First-principles data

According to HSE, GaZrF7 (space group Pnma) has a calculated band gap of 8.00 eV.

According to r²SCAN, tetragonal AlRe₄V₃ (space group I4/mmm) has an incompressibility of 285 GPa.

At the HSE level, orthorhombic NbCu₂RbSe₂S₂ (space group Ama2) shows a calculated Eg^dir of 2.58 eV, a calculated band gap with SOC of 2.56 eV, a density of 4.15 g/cm^3 and an E_hull (compound itself excluded from the hull) of -4 meV per atom.

According to r²SCAN, the (221) surface of Tl2Si2Se5 (space group Cmcm) (remark: perhaps lowered by a distortion) has a surface energy σ of 0.14 J/m2.

According to r2SCAN+rVV10, SiHSeF (space group Pm) has a net magnetization of 0.00 μB per atom.

At the r2SCAN+rVV10 level, a (010)-oriented surface of orthorhombic AlBiSe₃ (space group Ama2) shows a VBM depth below vacuum of 6.09 eV.

According to r2SCAN+rVV10, CdZn3Sn4N8 (space group P1) has an atomic volume of 13.9 Å³ per atom.

According to r²SCAN, a (0001)-oriented surface of hexagonal In₂Ta₂C (space group P6₃/mmc) has a surface energy σ of 1.13 J/m2.

At the r²SCAN level, monoclinic CdLi₄Ge₂TeSe₆ (space group C2) shows a heat of formation of -0.86 eV atom⁻¹.

According to r2SCAN+rVV10, monoclinic AlGaCs₂Te₄ (space group C2) has an incompressibility of 14 GPa.

At the r2SCAN+rVV10 level, orthorhombic Hf₁₀Cu₉K₁₀Se₃₀ (space group Amm2) (without spin polarization) shows a density of 6.07 g/cm^3, an atomization energy per atom of 4.60 eV atom⁻¹ and a density of states at the Fermi level of 0.096 per eV per atom.

According to r2SCAN+rVV10, monoclinic Be₃CdHgSe₅ (space group P2₁) has a donor level depth EC − ED (hydrogenic model) of 31.7 meV, an effective donor Bohr radius aD of 21.8 Å and a static dielectric constant for point-charge screening of 10.5.

At the r2SCAN+rVV10 level, HfP2S6 (space group P42/m) shows a heat of formation of -0.77 eV atom⁻¹.

According to r2SCAN+U, monoclinic WZn₂O₄ (space group C2/c) has a density of 6.71 g/cm^3 and an E_hull (compound itself excluded from the hull) of 133 meV per atom.

According to r²SCAN, the (112) surface of TaMnGa2Al4 (space group P4/mmm) (slab: large) has a r2SCAN-calculated hydrogen adsorption energy ΔE_H of -0.27 eV.

At the r2SCAN+D4 level, monoclinic Pt₁₄Te₂₅ (space group Cm) shows a heat of formation of -0.41 eV atom⁻¹.

According to r2SCAN+rVV10, AlSi3PSe6 (space group R3m) has a net magnetization of 0.00 μB per atom.

According to r²SCAN, Sc4C2SBr (space group P-6m2) has an atomic volume of 16.2 Å³ per atom.

At the r²SCAN level, Rh6ZnAl5 (space group Immm) shows an atomic volume of 13.2 Å³ per atom.

According to r2SCAN+rVV10, a (001)-oriented surface of tetragonal Al₂In₂Ba (space group I4/mmm) has a surface energy σ of 1.11 J/m2.

According to r2SCAN+U, tetragonal VSnTiO₆ (space group P4₂nm) has a heat of formation of -2.55 eV atom⁻¹.

At the r2SCAN0 level, rhombohedral Pd₇CdBrF₁₅ (space group R3) shows a density of 6.38 g/cm^3.

According to r2SCAN+rVV10, orthorhombic Al₂Te₂Se (space group Cmc2₁) has a density of 4.35 g/cm^3, an E_hull (compound itself excluded from the hull) of 52 meV per atom and an atomization energy per atom of 3.67 eV atom⁻¹.

At the HSE level, orthorhombic ordered GeSe₀.₅S₀.₅ (space group Pmc2₁) shows a heat of formation of -0.22 eV atom⁻¹.